At the r²SCAN+U level, LiIn2CrCl6 (space group Fm-3m) shows an electron density-of-states effective mass of 2.3 mₑ, a conduction band effective density of states Nc at 300 K of 8.6e+19 per cm³, a splitting between the lowest CB and the next like-spin CB of 0.19 eV, a mh* of 1.2 mₑ, a density-of-states mass md* for holes of 3.6 mₑ and an effective density of states in the valence band at 300 K of 1.7e+20 per cm³.
At the r²SCAN+rVV10 level, C28H16Br4N4 (space group P-1) shows an electron density-of-states effective mass of 3.3 mₑ, a conduction band effective density of states Nc at 300 K of 1.5e+20 per cm³, a ΔE to next CB of 0.05 eV, a mh* of 5.2 mₑ, a density-of-states mass md* for holes of 4.0 mₑ and an effective density of states in the valence band at 300 K of 2e+20 per cm³.
At the DFT-r2SCAN level, CsPdTc2O8 (space group C2/m, no. 12) shows an electron density-of-states effective mass of 2.6 mₑ, a conduction band effective density of states Nc at 300 K of 1e+20 per cm³, a splitting between the lowest CB and the next like-spin CB of 0.69 eV, an energy separation to the opposite-spin conduction band minimum of 0.59 eV, a mh* of 3.0 mₑ and a density-of-states mass md* for holes of 5.3 mₑ.
At the r²SCAN+rVV10 level, C10H10N4OS (space group P-1, no. 2) shows an electron density-of-states effective mass of 4.0 mₑ, a conduction band effective density of states Nc at 300 K of 2e+20 per cm³, a ΔE to next CB of 0.04 eV, a mh* of 3.1 mₑ, a density-of-states mass md* for holes of 3.2 mₑ and an effective density of states in the valence band at 300 K of 1.4e+20 per cm³.
At the DFT-r2SCAN level, LiAgTe (space group F-43m) shows an electron density-of-states effective mass of 0.088 mₑ, a conduction band effective density of states Nc at 300 K of 6.5e+17 per cm³, a ΔE to next CB of 3.47 eV, a mh* of 0.42 mₑ, a density-of-states mass md* for holes of 1.3 mₑ and an effective density of states in the valence band at 300 K of 3.8e+19 per cm³.
At the r²SCAN+rVV10 level, Tl3Nd2YTe6 (space group C2/m, no. 12) shows an electron density-of-states effective mass of 2.3 mₑ, a conduction band effective density of states Nc at 300 K of 8.6e+19 per cm³, a ΔE to next CB of 0.13 eV, a mh* of 0.22 mₑ, a density-of-states mass md* for holes of 0.22 mₑ and an effective density of states in the valence band at 300 K of 2.5e+18 per cm³.
At the DFT-r2SCAN level, Ba2MgF6 (space group I4/mmm, no. 139) shows an electron density-of-states effective mass of 0.69 mₑ, a conduction band effective density of states Nc at 300 K of 1.4e+19 per cm³, a ΔE to next CB of 0.47 eV, a mh* of 4.7 mₑ, a density-of-states mass md* for holes of 20 mₑ and an effective density of states in the valence band at 300 K of 2.2e+21 per cm³.
According to DFT-r2SCAN, NiGaCr4S8 (space group F-43m, no. 216) has an electron density-of-states effective mass of 1.7 mₑ, a conduction band effective density of states Nc at 300 K of 5.5e+19 per cm³, a splitting between the lowest CB and the next like-spin CB of 0.11 eV, a mh* of 4.0 mₑ, a density-of-states mass md* for holes of 6.3 mₑ and an effective density of states in the valence band at 300 K of 3.9e+20 per cm³.
According to DFT-r2SCAN, BaGaIrO6 (space group P312, no. 149) has an electron density-of-states effective mass of 17 mₑ, a conduction band effective density of states Nc at 300 K of 1.8e+21 per cm³, a splitting between the lowest CB and the next like-spin CB of 0.00 eV, a mh* of 6.1 mₑ, a density-of-states mass md* for holes of 8.8 mₑ and an effective density of states in the valence band at 300 K of 6.5e+20 per cm³.
At the r²SCAN+rVV10 level, Gd2GeCl2 (space group P-3m1, no. 164) shows an electron density-of-states effective mass of 0.94 mₑ, a conduction band effective density of states Nc at 300 K of 2.3e+19 per cm³, a splitting between the lowest CB and the next like-spin CB of 0.00 eV, a mh* of 1.3 mₑ, a density-of-states mass md* for holes of 2.4 mₑ and an effective density of states in the valence band at 300 K of 9.2e+19 per cm³.
At the r²SCAN+U level, Sr4CoFeO8 (space group Cmmm, no. 65) shows an electron density-of-states effective mass of 1.2 mₑ, a conduction band effective density of states Nc at 300 K of 3.3e+19 per cm³, a splitting between the lowest CB and the next like-spin CB of 0.09 eV, an energy separation to the opposite-spin conduction band minimum of 0.50 eV, a mh* of 0.59 mₑ and a density-of-states mass md* for holes of 0.44 mₑ.
According to r²SCAN+U, K2SrUCl8 (space group P2/m, no. 10) has an electron density-of-states effective mass of 14 mₑ, a conduction band effective density of states Nc at 300 K of 1.3e+21 per cm³, a splitting between the lowest CB and the next like-spin CB of 0.00 eV, an energy separation to the opposite-spin conduction band minimum of 0.92 eV, a density-of-states mass md* for holes of 12 mₑ and an effective density of states in the valence band at 300 K of 1e+21 per cm³.
According to DFT-r2SCAN, huttonite (thorium orthosilicate) has an electron density-of-states effective mass of 10 mₑ, a conduction band effective density of states Nc at 300 K of 8.4e+20 per cm³, a ΔE to next CB of 0.00 eV, a mh* of 2.4 mₑ, a density-of-states mass md* for holes of 3.0 mₑ and an effective density of states in the valence band at 300 K of 1.3e+20 per cm³.
At the DFT-r2SCAN level, ordered inverse spinel magnesium gallium oxide (space group P4122, no. 91) shows an electron density-of-states effective mass of 0.30 mₑ, a conduction band effective density of states Nc at 300 K of 4.2e+18 per cm³, a ΔE to next CB of 2.39 eV, a mh* of 2.0 mₑ, a density-of-states mass md* for holes of 4.4 mₑ and an effective density of states in the valence band at 300 K of 2.3e+20 per cm³.
According to r²SCAN+rVV10, La4PtBr5 (space group P-1) has an electron density-of-states effective mass of 1.9 mₑ, a conduction band effective density of states Nc at 300 K of 6.4e+19 per cm³, a splitting between the lowest CB and the next like-spin CB of 0.00 eV, a mh* of 0.58 mₑ, a density-of-states mass md* for holes of 2.7 mₑ and an effective density of states in the valence band at 300 K of 1.1e+20 per cm³.
According to DFT-r2SCAN, Na3BrCl2 (space group P-3m1, no. 164) has an electron density-of-states effective mass of 0.38 mₑ, a conduction band effective density of states Nc at 300 K of 6e+18 per cm³, a ΔE to next CB of 1.65 eV, a mh* of 2.5 mₑ, a density-of-states mass md* for holes of 5.7 mₑ and an effective density of states in the valence band at 300 K of 3.4e+20 per cm³.
At the r²SCAN+rVV10 level, CuHgSI (space group Pna21, no. 33) shows an electron density-of-states effective mass of 0.25 mₑ, a conduction band effective density of states Nc at 300 K of 3.1e+18 per cm³, a ΔE to next CB of 0.89 eV, a mh* of 1.4 mₑ, a density-of-states mass md* for holes of 1.7 mₑ and an effective density of states in the valence band at 300 K of 5.6e+19 per cm³.
According to r²SCAN+U+rVV10, CeMnCl6 (space group C2/m) has an electron density-of-states effective mass of 29 mₑ, a conduction band effective density of states Nc at 300 K of 4e+21 per cm³, a splitting between the lowest CB and the next like-spin CB of 0.08 eV, an energy separation to the opposite-spin conduction band minimum of 0.09 eV, a mh* of 2.1 mₑ and an intralayer hole effective mass of 2.0 mₑ.
According to DFT-r2SCAN, Al8Ta6O27F (space group P1, no. 1) has an electron density-of-states effective mass of 5.4 mₑ, a conduction band effective density of states Nc at 300 K of 3.2e+20 per cm³, a splitting between the lowest CB and the next like-spin CB of 4.26 eV, an energy separation to the opposite-spin conduction band minimum of 4.35 eV, a mh* of 7.2 mₑ and a density-of-states mass md* for holes of 8.6 mₑ.
At the DFT-r2SCAN level, Li3SrP2 (space group C2/m, no. 12) shows an electron density-of-states effective mass of 1.8 mₑ, a conduction band effective density of states Nc at 300 K of 6.1e+19 per cm³, a ΔE to next CB of 1.44 eV, a mh* of 0.58 mₑ, a density-of-states mass md* for holes of 0.80 mₑ and an effective density of states in the valence band at 300 K of 1.8e+19 per cm³.
At the r²SCAN+rVV10 level, CaBiInBr6 (space group P-31c, no. 163) shows an electron density-of-states effective mass of 4.0 mₑ, a conduction band effective density of states Nc at 300 K of 2e+20 per cm³, a ΔE to next CB of 0.00 eV, a mh* of 1.1 mₑ, a density-of-states mass md* for holes of 1.0 mₑ and an effective density of states in the valence band at 300 K of 2.6e+19 per cm³.
At the DFT-r2SCAN level, PbTi2O6 (space group C2/m) shows an electron density-of-states effective mass of 0.77 mₑ, a conduction band effective density of states Nc at 300 K of 1.7e+19 per cm³, a ΔE to next CB of 2.27 eV, a mh* of 1.8 mₑ, a density-of-states mass md* for holes of 6.6 mₑ and an effective density of states in the valence band at 300 K of 4.2e+20 per cm³.
At the r²SCAN+rVV10 level, NaPbAuS2 (space group P2/c, no. 13) shows an electron density-of-states effective mass of 0.33 mₑ, a conduction band effective density of states Nc at 300 K of 4.8e+18 per cm³, a ΔE to next CB of 0.79 eV, a mh* of 0.57 mₑ, a density-of-states mass md* for holes of 0.57 mₑ and an effective density of states in the valence band at 300 K of 1.1e+19 per cm³.
At the r²SCAN+rVV10 level, RbI2Br (space group Cm, no. 8) shows an electron density-of-states effective mass of 2.2 mₑ, a conduction band effective density of states Nc at 300 K of 8.4e+19 per cm³, a ΔE to next CB of 2.97 eV, a mh* of 1.5 mₑ, a density-of-states mass md* for holes of 1.8 mₑ and an effective density of states in the valence band at 300 K of 6.3e+19 per cm³.